DFT results

Formula  Space group  Functional  Remark  d(log moment)/d(log volume)  Bulk modulus of elasticity [GPa]
Ba₂RhZrO₆  Fm3̄m  r²SCAN  -  0.14  171
TbFe₄Al₈  I4/mmm  r²SCAN  4f moments left out  1.53  118